First-principles data

## YSc2N3(010) surface (space group Immm), 9.3 Å film
DFT-PBE results
ionization potential: 3.29 eV

## SnMoSe4 (space group P-6m2), arsenic-for-selenium substitution (next to 3 Mo), 1 in 16
DFT-PBE results
near-Fermi-level density of states (DOS, window half-width ≈ 0.4 eV): 0.337 states/eV per atom

## tungsten(111) surface (space group Im-3m), 4.6 Å film
AM05 results
remark: doubtful
work function φ: 3.95 eV
experiment: work function 4.4 eV ((111) face, effective thermionic value, recommended, thermionic emission)

## Nb4C2PS (space group P-6m2), under +2.4% of biaxial strain in the (0001) plane
DFT-PBE results
unit-cell edge length a: 3.382 Å
lattice constant c: 11.39 Å

## La2Co3 (space group Cmce), (110) surface, 4.3 Å film
DFT-PBEsol results
near-Fermi-level density of states (DOS, window half-width ≈ 0.2 eV): 0.878 states/eV per atom
spin polarization P close to the Fermi level: 7.22 %
largest on-site spin moment: 1.577 μB

## LaAlH6(11-20) surface (space group R-3m), 12.9 Å film
DFT-r2SCAN results
conduction band minimum below the vacuum level: 2.89 eV

## Ga3P2As(010) surface (space group Cm), 5.8 Å film
DFT-PBEsol results
γ_surf: 0.83 J m-2

## ZrMoN2 (space group P-6m2), (11-20) surface, 7.3 Å film
DFT-PBE results
near-Fermi-level density of states (DOS, window half-width ≈ 0.2 eV): 0.612 states/eV per atom

## Ti3NbAl2C2 (space group P3m1)
DFT-PBE results
unit-cell edge length a: 3.069 Å
lattice constant c: 13.85 Å
crystallographic density Dx: 4.624 g/cm^3
mean nearest-neighbor separation: 2.312 Å
closest atom–atom distance: 2.103 Å

## WMoSi4, (100) film, about 8 Å thick ({001} on the underlying tetragonal axes)
DFT-PBE results
work function φ: 4.49 eV

## TiIrSi2(010) surface (space group Pmc2_1), 9.3 Å film
DFT-PBE results
work function φ: 4.88 eV

## In2GaAlO6 (space group P-6m2), neutral In-on-Ga antisite, 40-atom cell, from the pure elements
PET-OMat-S+D3(BJ) (machine-learned potential) results
formation enthalpy: 1.32 eV

## Nb4V2C3N3 (space group C2/m)
DFT-PBEsol results
computed bandgap: 0.00 eV

## MgCdZn2O4(010) surface (space group Amm2), 8.0 Å film
DFT-r2SCAN results
computed bandgap: 0.00 eV

## bulk Janus 3R-MoSSe, 2D sheet, 1 layer
SCAN results
remark: doubtful
conduction band minimum below the vacuum level: 3.66 eV

## IrPt4(001) surface (space group I4/m), 7.9 Å film
DFT-PBE results
mean nearest-neighbor separation: 2.710 Å
height difference between the highest and lowest nuclei in the film: 5.830 Å
closest atom–atom distance: 2.683 Å